DFT results

According to Boltzmann transport with scattering in proportion to the density of states (r²SCAN's bands fitted to HSE06's, with spin-orbit coupling), chalcopyrite ZnSiAs₂ (space group I4̄2d) (temperature: 600, bands: hse06, doping: 20) has a Seebeck coefficient with 10²⁰ electrons per cm³ at 600 K, with scattering in proportion to the density of states of -129 μV/K and a Seebeck coefficient with 10²⁰ holes per cm³ at 600 K, with scattering in proportion to the density of states of 93 μV/K.
According to Boltzmann transport with scattering in proportion to the density of states (r²SCAN's bands fitted to HSE06's, with spin-orbit coupling), chalcopyrite CdSiAs2 (space group I-42d) (temperature: 600, bands: hse06, doping: 20) has a Seebeck coefficient with 10²⁰ electrons per cm³ at 600 K, with scattering in proportion to the density of states of -56 μV/K and a Seebeck coefficient with 10²⁰ holes per cm³ at 600 K, with scattering in proportion to the density of states of 56 μV/K.
At the Boltzmann transport with scattering in proportion to the density of states (r²SCAN's bands fitted to HSE06's, with spin-orbit coupling) level, SnBi₂Te₄ (space group R3̄m) (temperature: 600, bands: hse06, doping: 20) shows a Seebeck coefficient with 10²⁰ electrons per cm³ at 600 K, with scattering in proportion to the density of states of -28 μV/K and a Seebeck coefficient with 10²⁰ holes per cm³ at 600 K, with scattering in proportion to the density of states of 15 μV/K.